{"formula": "rhombohedral Co9Zr2Hf", "sg": "R-3m", "xc": "r2SCAN", "volume [Å³/atom]": 12.6}
{"formula": "hexagonal AuTi4C2Sb", "sg": "P-6m2", "case": "neutral Au vacancy (V_Au), 32-atom supercell, referenced to the pure elements", "xc": "TM", "remark": "doubtful: it includes the strain energy of another functional's geometry", "formation energy [eV]": 2.04}
{"formula": "triclinic Sn6CGe5", "sg": "P1", "case": "Si replacing Ge (Si_Ge) (site 5 of 5), sublattice concentration 1/10", "xc": "LDA", "density of states within about 0.4 eV of the Fermi level [states/eV per atom]": 0.155}
{"formula": "KLi6TaO6", "sg": "R-3m", "case": "neutral Ta vacancy, 56-atom cell, from the pure elements", "xc": "PBEsol", "formation energy [eV]": 18.20}